{"compound": "corundum-type Ga2O3", "system": "Hf-on-Ga substitution (Hf_Ga), q = +1", "method": "r2SCAN", "Hf–O distance to the 3 nearest O neighbors [angstrom]": 2.00, "Hf–O stretching force constant for the 3 nearest O neighbors [eV/Å²]": 12.4, "4th to 6th shortest Hf–O interatomic distance [angstrom]": 2.13, "Hf–O stretching force constant for the 4th to 6th nearest O atoms [eV/Å²]": 5.0}
{"compound": "bromellite (BeO)", "system": "Hf-on-Be substitution (Hf_Be), q = +2", "method": "r2SCAN", "Hf–O distance to the 3 nearest O neighbors [angstrom]": 1.91, "interatomic distance r(Hf–O) to the 4th closest O atom [angstrom]": 1.95}